Simulation summary

1. O adsorbed on clean Al(100), coverage 9.4 nm⁻², reaction 1/2 O2(g) → O(surface), 1.27 nm² cell: r2SCAN+rVV10 (remark: this method missed its lab check; a rebuilt layer, which a real surface needn't reach) ΔE_r averaged over coverage from 0 to this value -4.94 eV, mean differential reaction energy over the coverage step from 6.3 per nm² to this coverage -5.19 eV
2. initially bare amorphous HfO2, after adsorbing 2.5 HCl per nm², reaction HCl(g) → HCl(surface, split or whole), 1.20 nm² cell: rev-vdW-DF2//r2SCAN+rVV10 (remark: not checked against measurements; a rebuilt layer, which a real surface needn't reach; one patch of a glass that a learned potential made) ΔE_r averaged over coverage from 0 to this value -1.81 eV, mean differential reaction energy over the coverage step from 0.8 per nm² to this coverage -1.50 eV
3. initially unpassivated, dimerized silicon (100) in the buckled p(2×2) structure, after adsorbing 16.9 fluorine atoms per nm², reaction F(g) → F(surface), 1.18 nm² cell: r2SCAN+rVV10 (remark: this method missed its lab check on metals; a rebuilt layer, which a real surface needn't reach) ΔE_r averaged over coverage from 0 to this value -5.38 eV
4. N adsorbed on clean Cu(110), coverage 5.6 nm⁻², reaction N(g) → N(surface), 0.72 nm² cell: rev-vdW-DF2//r2SCAN+rVV10 (remark: r2SCAN+rVV10 missed its lab check; a rebuilt layer, which a real surface needn't reach) ΔE_r averaged over coverage from 0 to this value -4.57 eV